Computed values

| Crystal | System | Theory | Remark | Base-10 logarithm of the uptake rate on W(110) relative to Si3N4 at 150 °C | Base-10 logarithm of the uptake rate on W(110) relative to Si3N4 at 250 °C | Base-10 logarithm of the uptake rate on W(110) relative to Si3N4 at 350 °C |
|---|---|---|---|---|---|---|
| pristine W(110) compared with an amorphous Si3N4 surface carrying 4.3 NH2 and 4.3 NH groups per nm² | initial uptake of HfCl4 after the inhibitor 1,2,4-triazole (100 Pa; a layer with a one-molecule gap in each cell wherever it stays), P_prec = 10 Pa | transition-state theory on r2SCAN+rVV10 (no better than guessing on published processes) | this method missed its lab check on sticking probabilities; first steps on ideal surfaces, not a film's selectivity; one patch of a glass that a learned potential made; the slab has a lower form; this approach missed its lab check on selectivity; uptake on Si3N4 may be too high; uptake on W(110) may be too high | 0.0 | 0.0 | 0.0 |